Calculated properties

| compound | symmetry | case | theory | remark | result |
|---|---|---|---|---|---|
| orthorhombic Mn2TaB4 | No. 71 | - | DFT (r2SCAN) | - | volume 8.8 Å³/atom |
| Lu2Co2Cl | P63/mmc | - | DFT-PBEsol | - | calculated band gap 0.00 eV |
| orthorhombic Y2CaO4(001) surface | No. 62 | - | DFT (r2SCAN) | - | ionization potential 6.03 eV |
| CoInSn | Pnma | (010) surface | DFT (r2SCAN) | - | work function 4.34 eV |
| rhombohedral ordered SnTe0.5Se0.5 | No. 166 | - | hybrid DFT (HSE06) | without spin-orbit coupling | calculated band gap 0.00 eV |
| SrAu3Ge | P4/nmm | (101) surface | DFT (r2SCAN) | - | surface energy 0.74 J/m2 |
| rhombohedral NbFeMn2O6 | No. 146 | - | r2SCAN+U | - | volume 11.2 Å³/atom |
| orthorhombic InBiS2 | No. 63 | - | DFT (r2SCAN) | - | shear modulus 14 GPa; Young's modulus 36 GPa |